DFT results

Compound & Symmetry & Case & Method & Remark & Result & experiment \\
\hline
RbInAsH & P63mc & - & MACE-MPA-0+D3(BJ) (machine-learned potential) & without LO-TO splitting & highest zone-center phonon frequency 1357 cm-1 & - \\
Cd$_{2}$Zn$_{2}$Se$_{3}$Te & No. 5 & +0.5% biaxial strain in the (001) plane & PBEsol & - & mean electron effective mass 0.06 m_e & - \\
Mo$_{3}$Fe & No. 223 & - & PBEsol & - & net magnetic moment 0.51 μB/atom & - \\
TiV$_{3}$Si$_{2}$C$_{6}$ & No. 156 & - & r²SCAN & - & volume 11.3 Å³/atom & - \\
Cs4BiSbO5 & Cm & - & mBJ & - & onset of strong absorption (10 per μm) 3.757 eV; reflectance at 589 nm 8.454 %; refractive index at 589 nm 1.820; extinction coefficient at 589 nm 0.000; refractive index at 193 nm 1.820; extinction coefficient at 193 nm 0.640 & - \\
Eu$_{4}$MgZn$_{3}$Ge$_{4}$ & No. 44 & - & SevenNet-0 (machine-learned potential) & - & formation energy -0.57 eV/atom & - \\
TaNi$_{4}$Al$_{5}$ & No. 123 & +1.5% biaxial strain in the (001) plane & LAK & - & density of states within about 0.2 eV of the Fermi level 0.408 states/eV per atom & - \\
AuCuBr6 & R-3 & -2% biaxial strain in the (0001) plane & GAM & - & volume 29.6 Å³/atom & - \\
RaAg$_{2}$SiS$_{4}$ & No. 23 & on the lattice of RaAg2SiSe4 & HSE06 & - & computed smallest direct gap 2.800 eV; hole mass (harmonic mean over directions) 0.536 m_e & - \\
V$_{3}$Se$_{4}$ & No. 2 & +1.5% uniaxial strain along [100] & MACE-MPA-0 (machine-learned potential) & - & energy relative to the unstrained cell 1.425 meV/atom; uniaxial stress, positive in tension 1.595 GPa & - \\
BaAg$_{2}$GeSSe$_{3}$ & No. 8 & -2.25% uniaxial strain along [100] & HSE06 & - & volume 26.0 Å³/atom & - \\
In$_{3}$BN$_{2}$P$_{2}$ & No. 156 & at 6 GPa & LDA & - & density of states within about 0.2 eV of the Fermi level 0.102 states/eV per atom & - \\
Ag3AsS4 & Pmn21 & at 2 GPa & r²SCAN & - & mean electron effective mass 0.22 m_e & - \\
Cs$_{4}$Li$_{2}$PBi & No. 38 & - & HSE06 & - & onset of strong absorption (10 per μm) 2.297 eV; reflectance at 589 nm 26.32 %; refractive index at 589 nm 3.085; extinction coefficient at 589 nm 0.250; refractive index at 193 nm 1.055; extinction coefficient at 193 nm 0.931 & - \\
BaMoO$_{4}$ & No. 141 & - & r2SCAN-L & - & computed smallest direct gap 3.965 eV & BaMoO4 (scheelite, I41/a): optical gap = 4.47 eV (powder, ball-milled 30 min at 850 rpm, crystallite size 27 nm, UV-Vis absorption) \\
Nb$_{2}$MoO$_{8}$ & No. 35 & +3% biaxial strain in the (001) plane & MGGAC & - & hole mass (harmonic mean over directions) 2.485 m_e & - \\
C$_{6}$H$_{5}$FN$_{2}$ & No. 2 & - & HISS & doubtful & hole mass (harmonic mean over directions) 3.757 m_e & - \\
Ti2W2C3 & R3m & - & r²SCAN & doubtful: it includes the strain energy of another functional's geometry & formation energy -0.46 eV/atom & - \\
PbSnSeTe & No. 186 & - & HSE06 & - & mean electron effective mass 0.31 m_e & - \\
BaSrAu$_{3}$ & No. 38 & - & PBEsol & - & density of states within about 0.2 eV of the Fermi level 0.459 states/eV per atom & - \\
CoNiCl$_{6}$ & No. 162 & +2% uniaxial strain along [0001] & r2SCAN+rVV10 & - & spin polarisation near the Fermi level 98.81 %; largest spin moment on one atom 1.038 μB & - \\
SrAg$_{2}$Te$_{2}$ & No. 164 & - & HSE06 & doubtful: the cell is unstable against strain in DFT & bulk modulus 41 GPa & - \\
Pt$_{5}$RuZn$_{4}$ & No. 123 & - & BEEF-vdW & - & volume 15.1 Å³/atom & - \\
TeSe3O8 & C2 & - & r²SCAN & doubtful & mean electron effective mass 1.99 m_e & - \\